Simulation summary

PBEsol run on PbC3 (space group P-4m2) finished: formation energy = 1.61 eV/atom
revTPSS run on Pt4AgLiIn2 (space group P4/mmm) (remark: doubtful: it includes the strain energy of another functional's geometry) finished: formation energy = -0.43 eV/atom
PBE run on PbZnTe2 (space group R-3m) finished: formation energy = -0.25 eV/atom
r²SCAN+rVV10 run on WSi4C5 (space group R3m) (remark: doubtful: it includes the strain energy of another functional's geometry) finished: formation energy = -0.10 eV/atom
PBEsol run on Mg2Zn2S3Se (space group P1), P1 order with 50% unlike pairs finished: formation energy = -1.06 eV/atom
LDA run on Nb2Cd3Bi4 (space group P-43m) (remark: doubtful: it includes the strain energy of another functional's geometry) finished: formation energy = 0.52 eV/atom
SevenNet-0 (machine-learned potential) run on TiTaNbAl9 (space group Fmm2) finished: formation energy = -0.38 eV/atom
PBE run on VTaC2 (space group P2/m) finished: formation energy = -0.55 eV/atom